Computed values

Task: estimate the r²SCAN+U+rVV10 result for aubertite (CuAl(SO<sub>4</sub>)<sub>2</sub>Cl·14H<sub>2</sub>O).
Answer: Bader partial charge averaged over Cu sites 1.38 e, Bader partial charge averaged over Al sites 2.62 e, Bader partial charge averaged over H sites 0.65 e, Bader partial charge averaged over S sites 4.08 e, Bader partial charge averaged over Cl sites -0.74 e and Bader partial charge averaged over O sites -1.35 e

Q: What does DFT (r2SCAN) give for Sn<sub>2</sub>Ti<sub>6</sub>N (P-3m1)?
A: The logarithmic volume derivative of the magnetic moment is 4.76 and the bulk modulus (K) is 131 GPa.

Task: estimate the DFT (r2SCAN) result for Co<sub>3</sub>Hf<sub>2</sub>Si<sub>4</sub> (Cmce).
Answer: total DOS at the Fermi energy calculated with SOC 0.45 per eV per atom and E<sub>coh</sub> (SOC) 5.64 eV atom⁻¹

Task: estimate the DFT (r2SCAN) result for Cu<sub>2</sub>NiY (Cmcm).
Answer: stiffness coefficient c<sub>44</sub> 28.0 GPa, stiffness coefficient c<sub>55</sub> 57.1 GPa and stiffness coefficient c<sub>66</sub> 35.9 GPa

Q: What does DFT (r2SCAN) give for InMg<sub>3</sub>Ba<sub>2</sub> (R-3m)?
A: The real relative permittivity (n² − k²) at 633 nm is -6.7 and the absorptive part ε<sub>2</sub> of the complex permittivity for 633 nm light is 14.

Task: estimate the DFT (r2SCAN) result for Bi<sub>2</sub>CrTi<sub>6</sub> (P-62m).
Answer: mean atomic volume 18.8 Å³ per atom

Q: What does r²SCAN+rVV10 give for Bi<sub>8</sub>S<sub>3</sub> (R-3m)?
A: The stiffness coefficient c<sub>11</sub> is 87.3 GPa, the stiffness coefficient c<sub>12</sub> is 31.3 GPa, the stiffness coefficient c<sub>13</sub> is 26.7 GPa, the stiffness coefficient c<sub>33</sub> is 34.0 GPa, the stiffness coefficient c<sub>44</sub> is 21.5 GPa and the stiffness coefficient c<sub>14</sub> is -11.7 GPa.

Task: estimate the r²SCAN+U result for NpCdF<sub>6</sub> (Fm-3m).
Answer: Bader partial charge averaged over Cd sites 1.58 e, Bader partial charge averaged over Np sites 2.84 e and Bader partial charge averaged over F sites -0.74 e

Task: estimate the r²SCAN+rVV10 result for USc<sub>2</sub>Na<sub>2</sub>Se<sub>6</sub> (C2/m).
Answer: net spin moment 0.00 Bohr magnetons per atom

Q: What does DFT (r2SCAN) give for Be<sub>2</sub>CeLiH<sub>8</sub> (P-3)?
A: The μ_0M_s is 0.10 T.

Task: estimate the DFT (r2SCAN) result for the 193Ir Mössbauer effect in PtIr<sub>2</sub>Fe (P2/m).
Answer: site-averaged isomer shift δ<sub>IS</sub> (rel. to Ir metal) 0.12 mm/s

Task: estimate the r²SCAN+U shifted to the HSE06 gap result for Ruddlesden–Popper Fe<sub>2</sub>La<sub>2</sub>SrO<sub>7</sub> (I4/mmm).
Answer: static index of refraction (electronic only) 2.15, electronic dielectric constant 4.61, refractive index at 589 nm 2.22, double refraction at long wavelengths 0.023, birefringence value (Δn) at λ = 589 nm 0.021 and constringence 22